tetragonal Al2Sc2Zn (No. 127) was studied in PBEsol, where its formation energy per atom equals -0.4 eV atom⁻¹.
Within MS1, B substituting for N in CaNiCN (P4/nmm) (1 in 8) (remark: doubtful: it includes the strain energy of another functional's geometry) is found to have a ΔE_sub of 3.1 eV.
rhombohedral Cu2Ni3Ru2 (No. 166) was studied in PBEsol, where its transverse acoustic velocity v_T in polycrystalline form equals 3.021 km s⁻¹ and its Θ_D (elastic) equals 442.5 K.
orthorhombic CuInS4Sb (No. 74) was studied in BEEF-vdW, where its mean density of states in a window of roughly ±0.4 eV centred on E_F equals 0.334 states/eV per atom.
Within optPBE-vdW, Se at the O position (SeO) (site 1 of 3) in a sheet of AsO2 (1 in every 16 substituted) (remark: doubtful) is found to have an ionization energy of 7.6 eV.
A neutral vacant Zr site (VZr) (site 3 of 5) in monoclinic InNZr4 (No. 10) (24 atoms/cell) was studied in PBEsol (remark: doubtful: the average over energy may be far from the value at the Fermi level itself, and can even change the other way), where its mean density of states in a window of roughly ±0.4 eV centred on E_F equals 0.785 states/eV per atom.
Within HSEsol, tetragonal FFeO3Sr2 (No. 107) is found to have a computed maximum gap around the Fermi energy of 3.708 eV, a computed ε(lowest unoccupied) − ε(highest occupied) of 3.708 eV and a maximum atom-resolved spin moment of 4.038 μ_B.
Within HSEsol, a neutral Cu-on-Sc antisite defect (CuSc) in monoclinic CaCu9Sc2 (No. 12) (36 atoms/cell) (remark: doubtful: the k-mesh, or the interpolation on it, may be too coarse) is found to have a mean density of states in a window of roughly ±0.4 eV centred on E_F of 0.425 states/eV per atom.
Within PBEsol, a (001) slab of orthorhombic NiRh2 (No. 59) (t_film = 15.5 Å) is found to have a mean density of states in a window of roughly ±0.2 eV centred on E_F of 1.781 states/eV per atom, an electron spin polarization in an energy window around E_F of -1.60 % and a maximum atom-resolved spin moment of 0.532 μ_B.
AuInTe2 (I-42m) was studied in optPBE-vdW, where its directional harmonic mean hole mass ⟨1/m_h*⟩⁻¹ equals 0.440 m₀.
Within HSE06, a neutral Se-on-Pt antisite defect (SePt) in a sheet of HfPtSe6Sn (36 atoms/cell) is found to have a computed maximum gap around the Fermi energy of 1.509 eV and a computed ε(lowest unoccupied) − ε(highest occupied) of 1.509 eV.
Within r2SCAN+D3(BJ), a 2D sheet of trigonal As2Se3 (No. 164) (2-layer-thick film) is found to have a cleavage energy E_cl of 0.3 J/m².
Within r²SCAN, a (100) slab of monoclinic Cu3In2Pd4 (No. 12) (t_film = 8.0 Å) is found to have a mean density of states in a window of roughly ±0.2 eV centred on E_F of 0.431 states/eV per atom.
rhombohedral AuCrF6 (No. 148) was studied in HISS (remark: doubtful), where its computed maximum gap around the Fermi energy equals 3.844 eV.
Within HSE03, Zr at the vanadium position (Zr_V) in paramontroseite O2V (1 in every 8 substituted) (remark: doubtful: the cells may differ in a second way, such as a distortion that only some of them made, so their differences needn't come from the stated change) is found to have a maximum atom-resolved spin moment of 1.094 μ_B.
MgIn7 (Fm-3m) was studied in HSE06 (remark: doubtful), where its mean density of states in a window of roughly ±0.4 eV centred on E_F equals 0.470 states/eV per atom.
Within HSEsol, a (10-11) slab of rhombohedral AlCo2Cu2 (No. 166) (t_film = 6.6 Å) is found to have a computed band-gap energy of 0.0 eV.
Within HSE06, a (100) slab of tetragonal N4NbTi4 (No. 87) (t_film = 13.3 Å) is found to have a mean density of states in a window of roughly ±0.2 eV centred on E_F of 0.312 states/eV per atom.
Within PBEsol, CoAl2 (Fm-3m) is found to have a mean density of states in a window of roughly ±0.4 eV centred on E_F of 0.595 states/eV per atom.
Within HSE06, a (010) slab of orthorhombic CaIrSr2 (No. 62) (t_film = 14.5 Å) (remark: doubtful: the k-mesh, or the interpolation on it, may be too coarse) is found to have a vacuum work function of 2.5 eV.
Within r²SCAN, Ga at the Al position (GaAl) in monoclinic Al2As4Sr3 (No. 15) (1 in every 8 substituted) is found to have a computed maximum gap around the Fermi energy of 1.532 eV and a computed ε(lowest unoccupied) − ε(highest occupied) of 1.532 eV.
A (101) slab of tetragonal Rh5Zn (No. 123) (t_film = 13.1 Å) was studied in PBEsol, where its mean density of states in a window of roughly ±0.2 eV centred on E_F equals 1.395 states/eV per atom.
Within MS-PBEl, a neutral La vacancy in LaTa2Ru3 (P4/mmm) (24-atom cell, from the pure elements) (remark: doubtful: it includes the strain energy of another functional's geometry) is found to have a ΔE_f of 2.3 eV.
Within rev-vdW-DF2, a 2D sheet of monoclinic Hf2S8SnZr (No. 6) (2-layer-thick film) is found to have a directional harmonic mean hole mass ⟨1/m_h*⟩⁻¹ of 0.353 m₀.
Within PBEsol, a substitutional sodium atom in hcp cobalt metal (P63/mmc) (1 in 36) is found to have a mean density of states in a window of roughly ±0.4 eV centred on E_F of 1.013 states/eV per atom, an electron spin polarization in an energy window around E_F of -47.74 %, a net spin magnetic moment per cell of 55.45 μ_B and a maximum atom-resolved spin moment of 1.659 μ_B.
Within r²SCAN, a (001) slab of monoclinic Fe2Pd5 (No. 15) (t_film = 7.0 Å) is found to have a vacuum work function of 4.6 eV.
tetragonal CeKSe4 (No. 125) was studied in PBEsol+SOC (remark: doubtful: the run may have ended in a false, metastable or unconverged electronic or spin state), where its maximum atom-resolved spin moment equals 0.679 μ_B and its largest magnitude of the atomic orbital moment μ_L equals 0.669 μ_B.
A neutral vacant Sb site (VSb) in trigonal Cu2Sb2SnSr (No. 164) (24-site supercell, all Δμ = 0 relative to the elemental phases) was studied in r2SCAN+SOC (remark: doubtful: it includes the strain energy of another functional's geometry), where its ΔE_f equals 2.3 eV.
The (001) surface of Ti3MoC3 (Cmcm) (10.7 Å film) was studied in r2SCAN+SOC, where its mean density of states in a window of roughly ±0.2 eV centred on E_F equals 0.303 states/eV per atom.
Within DD-PBE0, a neutral vacant Mg site (VMg) (site 1 of 3) in monoclinic Cd2Mg3O7Zn2 (No. 8) (42 atoms/cell) is found to have a computed maximum gap around the Fermi energy of 1.610 eV, a computed ε(lowest unoccupied) − ε(highest occupied) of 0.854 eV, a net spin magnetic moment per cell of 2 μ_B and a maximum atom-resolved spin moment of 0.659 μ_B.
Within r2SCAN+rVV10, a 2D sheet of monoclinic GeSb4SnTe8 (No. 12) (1L) is found to have a computed lowest direct band-gap energy E_dir of 0.793 eV.
A (100) slab of orthorhombic Ga3Sr2 (No. 43) (t_film = 13.0 Å) was studied in r²SCAN, where its surface energy equals 0.7 J/m².